Os1 Si1 Zr1 (Ima2, #46) by PBE → magnetic moment 0.00 μB/atom
Cu2HfCl4F2 (Fmmm) by r2SCAN → magnetic moment 0.00 μB/atom
Cr3 Fe3 O8 (R$\bar{3}$m, #166) by r2SCAN → magnetic moment 0.33 μB/atom
Cs1 I2 Na1 (Pna2$_1$, #33) by PBE → magnetic moment 0.00 μB/atom
Hg1 Po3 Pt2 (P$\bar{3}$m1, #164) by r²SCAN+rVV10 → magnetic moment 0.00 μB/atom
B4 C1 Mo2 (P6$_3$/mmc, #194) by r2SCAN → magnetic moment 0.00 μB/atom
Au2 K1 (Fd$\bar{3}$m, #227) by r2SCAN → magnetic moment 0.00 μB/atom
Ca2ScSi2 (P4/mbm) by r2SCAN → magnetic moment 0.00 μB/atom
In2 Lu1 Pt1 (Cmcm, #63) by r2SCAN → magnetic moment 0.00 μB/atom
Cs2RbInO3 (C2/m) by r²SCAN+rVV10 → magnetic moment 0.00 μB/atom
Dy3 Tl5 (Cmcm, #63) by PBE (remark: 4f moments left out) → magnetic moment 0.00 μB/atom
Li1 O3 P1 (P$\bar{1}$, #2) by HSE06 → magnetic moment 0.00 μB/atom